Simulation summary

Si3B4O12 (space group Cm, no. 8) | r²SCAN | ρ_calc 1.21 g/cm3 | energy relative to competing phases 37 meV per atom | cohesive energy 6.57 eV/atom
Li3BN2 (space group C2/m, no. 12) | r²SCAN | ρ_calc 1.79 g/cm3 | energy relative to competing phases 19 meV per atom | cohesive energy 4.36 eV/atom [experiment: Li3BN2 (α, tetragonal, P42212): density 1.747 g/cm³ (calculated from X-ray cell)]
LaLuO3 (space group R-3c) | GGA-PBE | ρ_calc 7.97 g/cm3 | energy relative to competing phases 58 meV per atom | cohesive energy 6.97 eV/atom
hexagonal Gd2O3 (space group P-3m1, no. 164) | r2SCAN+rVV10 | ρ_calc 8.58 g/cm3 | energy relative to competing phases 13 meV per atom | cohesive energy 7.19 eV/atom [experiment: Gd2O3 (phase not stated): density 7.41 g/cm³ (theoretical density)]
Ti3Co2Si3 (space group Cmcm, no. 63) | GGA-PBE | ρ_calc 5.25 g/cm3 | energy relative to competing phases 34 meV per atom | cohesive energy 5.72 eV/atom | density of states at the Fermi level 0.89 per eV per atom
Cs3Mn4Sb2Cl17 (space group P-3m1, no. 164) | r2SCAN+U+rVV10 | ρ_calc 3.39 g/cm3 | energy relative to competing phases 15 meV per atom
stannite-type CuZn2GaSe4 | r²SCAN | ρ_calc 5.41 g/cm3 | energy relative to competing phases 4 meV per atom | cohesive energy 3.18 eV/atom
KAgH2 (space group I4/mcm, no. 140) | r²SCAN | ρ_calc 3.61 g/cm3 | energy relative to competing phases 40 meV per atom | cohesive energy 2.22 eV/atom
TiInSn (space group Pbam, no. 55), no spin | r²SCAN | ρ_calc 7.04 g/cm3 | cohesive energy 3.60 eV/atom | density of states at the Fermi level 0.639 per eV per atom
NdInTe2 (space group R-3m, no. 166) | r2SCAN+rVV10 | ρ_calc 6.09 g/cm3 | density of states at the Fermi level 0.021 per eV per atom
Mn2NiH6 (space group Immm, no. 71) | r²SCAN | ρ_calc 5.34 g/cm3 | energy relative to competing phases 80 meV per atom | cohesive energy 2.79 eV/atom | density of states at the Fermi level 0.19 per eV per atom
KSc2F7 (space group Cmmm, no. 65) | r²SCAN | ρ_calc 3.12 g/cm3 | energy relative to competing phases -23 meV per atom | cohesive energy 5.57 eV/atom